DFT results

Formula  System  Method  Remark  Result
N₂H₄ on the fully Si–OH terminated 4H-SiC(0001) surface  non-dissociative adsorption, θ = 1.02 nm⁻²  rev-vdW-DF2//r2SCAN+rVV10  not checked against measurements; an idealized termination  adsorption energy (negative if bound) -0.57 eV
SiCl₂N(CH₃)₂* dissociation to N(CH₃)₂* + SiCl₂* on Si-terminated TiSi₂ (C54) (111)  -  optB88-vdW//rev-vdW-DF2  not checked against measurements  reaction energy (each species adsorbed separately) 0.44 eV
layer of Cl(ads) on N-terminated ε-TaN(101̄1)  lateral cell area: 1.12 nm²  rev-vdW-DF2  the surface itself rearranges; at best metastable in rev-vdW-DF2; a forced packing, past saturation  work function (14.3 per nm²) 5.97 eV; mean Bader charge per adsorbate (14.3 per nm²) -0.50 e
amorphous gallium zinc oxide with an atomic Ga:Zn ratio of 1:1  Ga atom (neighbours O at 1.80, 1.84 and 1.86 Å; nearest metal Zn at 2.84 Å; 2.02 Å from the defect) with the most spin in its sphere at an O vacancy (charge +1; the missing O was bonded to 2 Ga and 2 Zn; nearest metals Zn at 1.9 Å, Ga at 2.0 Å, Ga at 2.5 Å, Zn at 2.6 Å and Zn at 3.1 Å)  r²SCAN  a learned potential made the glass; this form is never the stable one in HSE06  net s spin on the atom (in its PAW sphere) 0.043 electrons; net p spin on the atom (in its PAW sphere) 0.069 electrons; net d spin on the atom (in its PAW sphere) 0.016 electrons
aqueous equilibrium [Zr(H2O)8]⁴⁺ ⇌ [Zr(OH)(H2O)6]³⁺ + H2O + H⁺  -  ωB97M-V/SMD//B3LYP-D4 with 12 explicit outer waters plus a DLPNO-CCSD(T) correction found without them  the same calculation in ωB97M-V/SMD missed its lab check; the method's mean absolute error on like measurements is 1.9 log units; a structure keeps a stray imaginary mode  pKa at 25 °C -3.2
amorphous phase of InGaZnO₄ (3 K/ps quench)  O atom (bonded to 1 In, 1 Ga and 2 Zn; 2.95 Å from the defect) at an O vacancy holding one H (charge +1; as H on metal; the missing O was bonded to 1 In, 1 Ga and 2 Zn; nearest metals Zn at 1.8 Å, In at 2.2 Å, Zn at 2.3 Å, Zn at 3.0 Å and Ga at 3.1 Å)  HSE06 on r2SCAN geometries  such values missed their lab check; a learned potential made the glass  quadrupole coupling C_Q of ¹⁷O -2.03 MHz
gaseous Zr(NEt2)2  name: bis(diethylamido)zirconium  B2GP-PLYP-D3(BJ)//ωB97X-D3(BJ)  a ground state's spin is unsure  electronic energy of the triplet relative to the singlet 0.04 eV
the gas-phase reaction TiI4 + H2 → TiHI3 + HI  -  r2SCAN-D4//PBE0-D3(BJ)  not checked against measurements; the saddle lies below the separated products  activation enthalpy at 298 K (one step, from separated reactants) 164.4 kJ/mol
a free-standing (100) film of 6 cation layers cut from polar orthorhombic (Pca21) Hf0.5Zr0.5O2  polar axis c, Hf and Zr in alternate planes, 1×2 cell, bare, doped with 1 Ti for Hf per 51 Å² cell, dopants in the second cation layer at the face with the lower vacuum level before doping  one-shot HSE06 on r2SCAN+rVV10 orbitals and geometries  not checked against measurements  solution energy (taking up rutile TiO2 and giving off monoclinic HfO2) -0.009 eV per Ti
EtSH adsorbed on α-cristobalite SiO2(101) with 4.9 Si-CH3 per nm²  non-dissociative adsorption, θ = 0.61 nm⁻²  rev-vdW-DF2//r2SCAN+rVV10  not checked against measurements  adsorption energy (negative if bound) -0.31 eV
O vacancy in amorphous Ga–Zn–O with a cation ratio Ga:Zn of 1:2  realization no. 3 of the 156-atom cell  HISS + transition-state theory with r2SCAN prefactors  a learned potential made the glass; not checked against measurements; corrected for the glass's own relaxation  log10 of the defect's diffusivity in cm²/s (at 100 °C, Fermi level at the conduction band minimum, with trapping at charge 0) -33.5; log10 of the defect's diffusivity in cm²/s (at 200 °C, Fermi level at the conduction band minimum, with trapping at charge 0) -26.6; log10 of the defect's diffusivity in cm²/s (at 300 °C, Fermi level at the conduction band minimum, with trapping at charge 0) -22.0; log10 of the defect's diffusivity in cm²/s (at 400 °C, Fermi level at the conduction band minimum, with trapping at charge 0) -18.9
amorphous In-Ga-Zn oxide (In:Ga:Zn = 1:1:2)  Ga atom (bonded to 5 O at 1.84 to 2.29 Å), defect-free, quenched sample 1  LAK on r2SCAN geometries  such values missed their lab check; a learned potential made the glass  quadrupole coupling C_Q of ⁷¹Ga 23.4 MHz
Si₃N₄  lattice N atom given an initial recoil energy, β-Si₃N₄-type cell of 182 atoms at 0 K, single simulation with 17.2 eV transferred to an atom on a triad axis and bound to 3 Si atoms, momentum transfer ∥ [0.03 -0.27 0.24 1], 41° from the direction toward a bonded atom, along a line at a perpendicular distance of 0.9 Å from the N atom 2.7 Å in front  r²SCAN  not checked against measurements  energy stored in the relaxed damage 8.59 eV
gaseous ZrH2Cl⁻  anion of: chlorodihydridozirconium  ωB97M-V//ωB97X-D3(BJ)  a ground state's spin is unsure  ground-state spin multiplicity 3
a-Al₂O₃ with 7.2 F/nm²  reaction aniline → NHPh* + H* (by N-H scission), slab cell with a surface area of 1.11 nm²  optB88-vdW//r2SCAN+rVV10  r2SCAN+rVV10 missed its lab check on barriers; includes a rearrangement of the surface; one patch of a glass that a learned potential made; the slab has a lower form  activation barrier (from the adsorbed state) 1.84 eV
the gas-phase reaction Pt(acac)2 + H2O → Pt(OH)(acac) + Hacac  acac: acetylacetonato  ωB97M-V//PBE0-D3(BJ)  not checked against measurements  reaction enthalpy at 298 K 203.1 kJ/mol; Gibbs energy of reaction at 298 K and 1 bar 179 kJ/mol; Gibbs energy of reaction at 500 K and 1 bar 162 kJ/mol; Gibbs energy of reaction at 700 K and 1 bar 145 kJ/mol